First-principles data

Q: What does r2SCAN give for Gd and Mo on each other's sites in orthorhombic gadolinium molybdate (charge: 0)?
A: The E_f (close antisite pair) is 5.47 eV.

Task: estimate the r²SCAN+rVV10 result for Ga and In on each other's sites in luzonite-type In3GaAs4 (P-43m) (charge: 0).
Answer: E_f (close antisite pair) -0.06 eV

Q: What does r2SCAN give for Cu and Zn on each other's sites in Cu2ZnSnS4 (CZTS) (I-42m) (charge: 0)?
A: The E_f (close antisite pair) is 0.20 eV.

Q: What does r2SCAN give for Al and Ti on each other's sites in Al3TiN4 (Pm-3m) (charge: 0)?
A: The E_f (close antisite pair) is -1.20 eV.

Task: estimate the r2SCAN result for F and O on each other's sites in InOF (Fddd) (charge: 0).
Answer: E_f (close antisite pair) 0.77 eV

Q: What does r²SCAN+rVV10 give for B and N on each other's sites in h-boron nitride (charge: 0)?
A: The E_f (close antisite pair) is 8.18 eV.

Task: estimate the r2SCAN result for Co and Fe on each other's sites in Co1 Fe2 Ge1 (F-43m) (charge: 0).
Answer: E_f (close antisite pair) -0.26 eV

Q: What does r²SCAN+rVV10 give for Bi and Te on each other's sites in BiSiTe3 (P-31m) (charge: 0)?
A: The E_f (close antisite pair) is 1.68 eV.